Calculated properties

| Crystal | Functional | Remark | Result |
|---|---|---|---|
| crystalline OsRu gate on amorphous Al2O3, with 2 O/nm² at the interface | r2SCAN with HSE06 band edges | a learned potential made the glass; doubtful | p-type barrier height 3.446 eV |
| Pt gate on amorphous Al2O3 | r2SCAN with HSE06 band edges | a learned potential made the glass; doubtful | p-type barrier height 2.876 eV |
| crystalline Ni3Ta gate on amorphous Al2O3 | r2SCAN with HSE06 band edges | a learned potential made the glass; doubtful | p-type barrier height 3.96 eV |
| Pb3Zn gate on amorphous HfO2 | r2SCAN with HSE06 band edges | a learned potential made the glass; doubtful | p-type barrier height 3.855 eV |
| RhW gate on amorphous HfO2 | r2SCAN with HSE06 band edges | a learned potential made the glass; doubtful | p-type barrier height 3.654 eV |
| amorphous La0.6Ta0.4O1.9 on top of GaN | r2SCAN with hybrid band edges | a learned potential made the glass | hole barrier height 0.847 eV |
| largely disordered NbTl gate on amorphous Al2O3 | r2SCAN with HSE06 band edges | a learned potential made the glass; doubtful | p-type barrier height 4.663 eV |
| crystalline TiV on amorphous ZrO2 | r2SCAN with HSE06 band edges | a learned potential made the glass; doubtful | p-type barrier height 4.247 eV |
| crystalline Mo3WN4 on amorphous Al2O3 with 4.5 O/nm² between them | r2SCAN with HSE06 band edges | a learned potential made the glass; doubtful | p-type barrier height 3.152 eV |
| crystalline Zr3VN4 gate on amorphous Al2O3, with 7 O/nm² at the interface | r2SCAN with HSE06 band edges | a learned potential made the glass; doubtful | p-type barrier height 3.543 eV |
| PtSe2(0001)/Bi2O2S(110) contact | r2SCAN+rVV10 with HSE06 band edges | this method failed a lab check: a barrier's change between two metals on one substrate | p-type barrier height 0.52 eV |
| crystalline Ti3AlN4 gate on amorphous Al2O3, with 2 O/nm² at the interface | r2SCAN with HSE06 band edges | a learned potential made the glass; doubtful | p-type barrier height 4.204 eV |
| amorphous Zr0.8Ca0.2O1.8 on top of 4H-SiC | r2SCAN with hybrid band edges | a learned potential made the glass | hole barrier height 2.155 eV |
| epitaxial Gd2O3 on top of Si(111) | r2SCAN with dielectric-dependent hybrid r2SCAN band edges | this method failed its lab check; 4f levels left out | hole barrier height 3.07 eV; CBM of Gd2O3 above the VBM of Si 3.34 eV |
| crystalline Zr3HfC4 gate on amorphous HfO2, with 7 O/nm² at the interface | r2SCAN with HSE06 band edges | a learned potential made the glass; doubtful | p-type barrier height 4.392 eV |
| Pt3Sb gate on amorphous ZrO2 | r2SCAN with HSE06 band edges | a learned potential made the glass; doubtful | p-type barrier height 3.152 eV |
| crystalline Ta3Ru gate on amorphous HfO2, with 4.5 O/nm² at the interface | r2SCAN with HSE06 band edges | a learned potential made the glass; doubtful | p-type barrier height 3.807 eV |
| crystalline Ru3Pt gate on amorphous ZrO2 | r2SCAN with HSE06 band edges | a learned potential made the glass; doubtful | p-type barrier height 3.175 eV |
| Mo5Si3(110)/Bi12GeO20(100) contact | r2SCAN+rVV10 with HSE06 band edges | this method failed a lab check: a barrier's change between two metals on one substrate | p-type barrier height 2.46 eV |
| crystalline Ni3Nb gate on amorphous Al2O3, with 4.5 O/nm² at the interface | r2SCAN with HSE06 band edges | a learned potential made the glass; doubtful | p-type barrier height 3.612 eV |
| crystalline Ir3Ni gate on amorphous Al2O3, with 4.5 O/nm² at the interface | r2SCAN with HSE06 band edges | a learned potential made the glass; doubtful | p-type barrier height 2.609 eV |
| crystalline V3ZrN4 gate on amorphous Al2O3, with 2 O/nm² at the interface | r2SCAN with HSE06 band edges | a learned potential made the glass; doubtful | p-type barrier height 4.102 eV |
| amorphous Nb0.8B0.2O2.3 on top of GaN | r2SCAN with hybrid band edges | a learned potential made the glass | hole barrier height 1.439 eV |
| Ta4AlC3(0001)/TlInSe2(100) contact | r2SCAN+rVV10 with HSE06 band edges | this method failed a lab check: a barrier's change between two metals on one substrate | p-type barrier height 0.68 eV |